Simulation summary

[r2SCAN meta-GGA] grain-boundary diffusion of Al along the Σ11 (113)[1-10] symmetric tilt boundary of fcc Rh (remark: this method missed its lab check): energy of substitutional Al relative to the lowest-energy Al configuration there = 0.00 eV, energy of substitutional Al paired with an Rh-site vacancy, relative to the lowest-energy Al state there = 1.48 eV, interstitial or interstitialcy Al defect energy, with the most stable Al state there as zero = 2.48 eV